Calculated properties

uncovered (110) face of tungsten, surface W atom (bonded to 10 W, and to Cl and Mo of the adsorbate; 0.1 Å above the adsorbate-free surface's top heavy atom; one of 2 alike) beside reacted MoCl5 (split into Cl2Mo (on W) and 3 × Cl (on W)), coverage 0.88 per nm² by r2SCAN+rVV10 (remark: other products may be lower) → shortest W–W bond 2.67 angstrom, maximum bond distance r_max(W–W) 3.22 angstrom, interatomic distance of the W-Cl bond (substrate to adsorbate) 2.55 angstrom, interatomic distance of the W-Mo bond (substrate to adsorbate) 2.95 angstrom